{"compound": "low-cristobalite SiO2(101) with 4.9 single silanol groups per square nanometre", "system": "reaction O-H* + VOCl3 → O-VOCl2* + HCl (first ligand exchange), periodic surface cell, 1.63 nm²", "method": "transition-state theory on ωB97M-V//r2SCAN+rVV10", "remark": "r2SCAN+rVV10 missed its lab check on barriers", "log10 k (s⁻¹) for barrier crossing from the adsorbed state, 300 °C": 7.2, "log10 k (s⁻¹) for barrier crossing from the adsorbed state, 400 °C": 7.9}